Simulation summary

Crystal	System	Functional	Remark	Result
reaction Ti(N(CH3)2)Cl2* → TiCl2* + N(CH3)2* on Si-terminated C54-TiSi2(111)	-	harmonic transition-state theory on RPBE//rev-vdW-DF2	-	log10 of the rate constant of the forward reaction in s⁻¹ at 200 °C 7.5; log10 of the rate constant of the forward reaction in s⁻¹ at 300 °C 8.4; log10 of the rate constant of the forward reaction in s⁻¹ at 400 °C 9.0; log10 of the reverse reaction rate per site in s⁻¹ at unit coverages and 300 °C 10.7
gaseous MoBr2(CO)3	name: dibromotricarbonylmolybdenum	ωB97M-V//ωB97X-D3(BJ)	not checked against measurements; spin-contaminated	vertical detachment energy (VDE) of the anion 3.85 eV